Calculated properties

When Ir5Fe3 (Cmmm) is calculated with r²SCAN, from the optical spectrum, the plasma energy of the free electrons is 3.25 eV.
When Hf5N2 (C2/c) is calculated with r²SCAN, from the optical spectrum, the plasma energy of the free electrons is 2.25 eV.